DFT results

## Si$_{27}$C$_{18}$O$_{45}$H$_{54}$ supercell representing low-k OSG (SiCOH) with 2 terminal methyls per 3 Si, reaction Si-O + HF → Si-F + H-O of one molecule with one Si-O bond, local environment of one bond selected as typical: 1.63 Å long, 3 O and 1 C on the attacked Si, 2 Si on the outgoing O, whose other bond lies at 145° to it, in the pre-reaction complex
r2SCAN+rVV10 results
remark: the glass is a bond-switching model
Si–O distance (attacked atom to leaving atom): 1.63 Å
interatomic distance from the attacked Si center to the F of the reacting molecule: 3.78 Å
F(molecule)–H(transferred) distance: 0.95 Å
distance d(O–H) between the leaving and transferred atoms: 2.64 Å

## fluorosilicate glass (SiOF) with 7% F (modelled as Si36F8O68), reaction Si-O + HF → Si-F + H-O of one molecule with one Si-O bond, at one 1.63 Å bond picked for a low product, with the attacked Si bonded to 4 O, and the leaving O to 2 Si at an angle of 123° to the bond, with the molecule beside it, before it reacts
r2SCAN+rVV10 results
remark: the glass is a bond-switching model
Si–O distance (attacked atom to leaving atom): 1.63 Å
interatomic distance from the attacked Si center to the F of the reacting molecule: 3.18 Å
F(molecule)–H(transferred) distance: 0.95 Å
distance d(O–H) between the leaving and transferred atoms: 3.44 Å

## SiO$_{2}$ with an amorphous structure, reaction Si-O + HBr → Si-Br + H-O of one molecule with one Si-O bond, molecular precursor state at one 128° Si–O–Si bridge selected for a low transition state, bond to be broken 1.64 Å, 4 O on the attacked Si, 2 Si on the leaving O
r2SCAN+rVV10 results
remark: a learned potential made the glass
Si–O distance (attacked atom to leaving atom): 1.64 Å
interatomic distance from the attacked Si center to the Br of the reacting molecule: 3.67 Å
Br(molecule)–H(transferred) distance: 1.43 Å
distance d(O–H) between the leaving and transferred atoms: 3.03 Å

## methyl-terminated OSG (SiCOH) with Me/Si = 1.0 (Si$_{22}$C$_{22}$O$_{33}$H$_{66}$ cell), reaction Si-O + HF → Si-F + H-O of one molecule with one Si-O bond, product, one typical site with d(Si–O) = 1.62 Å and ∠Si–O–Si = 150° before reaction, attacked Si bound to 3 O + 1 C, leaving O to 2 Si
r2SCAN+rVV10 results
remark: the glass is a bond-switching model
Si–O distance (attacked atom to leaving atom): 3.35 Å
interatomic distance from the attacked Si center to the F of the reacting molecule: 1.60 Å
F(molecule)–H(transferred) distance: 2.99 Å
distance d(O–H) between the leaving and transferred atoms: 0.97 Å